Computed values

Q: What does RPBE on r2SCAN geometries give for the (111) intrinsic stacking fault in a random fcc Ag₀.₅Au₀.₅ alloy (without segregation) (remark: the same calculation in r2SCAN missed its lab check)?
A: The fault energy is 21.7 mJ/m².

Task: estimate the non-spin-polarized r2SCAN+rVV10//rev-vdW-DF2 in VASP result for the reaction Al(C2H5)F2* → Al(C2H5)F* + F* on γ-TiAl(110) (remark: the same calculation in rev-vdW-DF2 missed its lab check; these minima needn't be the lowest).
Answer: forward barrier from the local minimum just before the transition state 0.718 eV and reverse barrier from the local minimum just after the transition state 0.196 eV

Task: estimate the HSE06 on r2SCAN geometries result for a Zn atom (bonded to 4 O; 3.16 Å from the defect) at interstitial H (charge +1; as a hydroxyl; nearest metals In at 2.6 Å, In at 2.6 Å, In at 2.7 Å, Ga at 2.8 Å and Ga at 2.9 Å) in amorphous In-Ga-Zn oxide (In:Ga:Zn = 3:1:2) (remark: such values missed their lab check; a learned potential made the glass).
Answer: quadrupole coupling C_Q of ⁶⁷Zn 27.7 MHz

Q: What does BEEF-vdW on rev-vdW-DF2 geometries give for an ordered monolayer of the aminosilane C8H21NSi (O-H* + R-SiMe2(NMe2) → O-SiMe2R* + HNMe2, R = butyl) on α-quartz SiO2(0001) with 9.7 geminal silanols per nm² (remark: not checked against measurements; a small difference, which magnifies errors)?
A: The reaction energy per added molecule (on going from 1.95 to 2.44 per nm², negative if favourable) is -0.7 eV and the reaction energy per added molecule (on going from 2.44 to 3.25 per nm², negative if favourable) is 1.4 eV.

Q: What does HSE give for interstitial Li in h-boron nitride (remark: a lower state may be missing; the host's gap may be too narrow; this method missed its lab check)?
A: The transition level above valence band (+1/0) is 5.23 eV and the transition level below conduction band (+1/0) is 0.29 eV.

Q: What does r2SCAN+rVV10 give for wz-AlN with a cation-site Sc concentration of 50% (stress-free, one quasi-random Al24Sc24N48 cell, single domain)?
A: The piezoelectric constant d33 is 125.4 pm/V, the piezoelectric constant d31 is -41.0 pm/V, the piezoelectric constant d15 is -1.0 pm/V and the piezoelectric constant d33,f of a clamped film (along c) is 31.93 pm/V.

Task: estimate the CCSD(T)//ωB97X-D3(BJ) result for the reaction SO₂Br(g) + e⁻ → SO₂⁺(g) + Br(g) + 2e⁻ (remark: not checked against measurements).
Answer: thermochemical threshold energy at 0 K 12.20 eV

Q: What does r²SCAN give for interstitial H in amorphous In-Ga-Zn oxide (In:Ga:Zn = 3:1:1) (168-atom sample no. 2, Fermi level at the conduction band minimum, against ½H2) (remark: a learned potential made the glass; not checked against measurements; the trap may ionise in a larger cell)?
A: The formation energy at the most stable site (charge -1, as a hydroxyl beside two trapped electrons) is 0.50 eV.

Q: What does r2SCAN+rVV10 on rescaled rev-vdW-DF2 geometries give for substitutional Sb on the Rh site 0.5 Å below the Si-terminated (011) surface of MnP-type RhSi (axes b < a < c, Sb relaxes off the site) (remark: the same calculation in rev-vdW-DF2 missed its lab check on pure metals; metastable, as the impurity lies lower away from the site)?
A: The substitution energy (Sb taken from gaseous SbH3 minus 3/2 H2, Rh returned to solid Rh) is 0.09 eV.

Q: What does harmonic transition-state theory on optB88-vdW//rev-vdW-DF2 give for the reaction Al(N(CH3)2)(Cp)* → Al(N(CH3)2)* + (Cp)* on Al-terminated θ-CuAl2(001) (remark: the same calculation in rev-vdW-DF2 missed its lab check on barriers)?
A: The log10 of the forward rate constant in s⁻¹ (200 °C) is 5.2, the log10 of the forward rate constant in s⁻¹ (300 °C) is 6.4, the log10 of the forward rate constant in s⁻¹ (400 °C) is 7.3 and the log10 of the backward rate constant in s⁻¹ (300 °C, per site at unit coverages) is 9.0.

Q: What does r²SCAN give for interstitial H in amorphous InGaZnO4 (cooled at 270 K/ps) (168-atom sample no. 6, Fermi level at the conduction band minimum, against ½H2) (remark: a learned potential made the glass; the activation energy is too high, to judge by measurements)?
A: The lowest formation energy plus long-range migration barrier (charge +1) is 0.00 eV.

Q: What does harmonic transition-state theory on optB88-vdW//rev-vdW-DF2 give for the reaction CHCHCHCHCHC* → CCHCHCHCHC* + H* on Rh(111) (remark: the same calculation in rev-vdW-DF2 missed its lab check on barriers)?
A: The log10 of the forward rate constant in s⁻¹ (200 °C) is 9.9, the log10 of the forward rate constant in s⁻¹ (300 °C) is 10.5, the log10 of the forward rate constant in s⁻¹ (400 °C) is 10.9 and the log10 of the backward rate constant in s⁻¹ (300 °C, per site at unit coverages) is 8.3.

Task: estimate the scalar-relativistic r2SCAN result for an isolated pair of neutral Fe and Tc atoms (lowest electronic state found).
Answer: highest occupied orbital energy (0.6 Å apart) -3.92 eV, highest occupied orbital energy (0.7 Å apart) -4.15 eV, highest occupied orbital energy (0.8 Å apart) -4.23 eV, highest occupied orbital energy (0.9 Å apart) -3.51 eV, highest occupied orbital energy (1 Å apart) -3.52 eV and highest occupied orbital energy (1.1 Å apart) -3.49 eV

Q: What does rev-vdW-DF2//r2SCAN+rVV10 give for the reaction [C2H6N]* + Ru(EtCp)2 → EtCp* + [C2H6N]Ru(EtCp) (Ru(EtCp)2 = bis(ethylcyclopentadienyl)ruthenium) at a full inhibitor layer of bis(dimethylamino)dimethylsilane (bound by SiMe2(NMe2)2 → SiC4H12N* + C2H6N*; 1.1 per nm²), less one molecule per cell, on pristine (100) surface of TiN (1.78 nm² cell) (remark: not checked against measurements; from a constrained structure, not a true saddle)?
A: The transition-state energy (relative to the separated reactants) is 1.83 eV and the activation barrier (from the adsorbed state) is 2.77 eV.

Q: What does optB88-vdW//rev-vdW-DF2 give for CH₂C(C)CH₂* → CH₂CC* + CH₂* on Al-terminated Al₃Ta(110) (remark: not checked against measurements)?
A: The reaction energy (each species adsorbed separately) is 0.56 eV.

Q: What does HSE give for AlN (wurtzite), Sc content 50% of all cation sites, adjacent basal planes filled in turn by Sc (stress-free, Al24Sc24N48 cell) (remark: the same calculation in r2SCAN+rVV10 missed its lab check)?
A: The optical permittivity perpendicular to c is 5.07 and the optical permittivity along c is 5.02.